## TaW4 in No. 87
PET-OMat-S (machine-learned potential) results
K_0: 274 GPa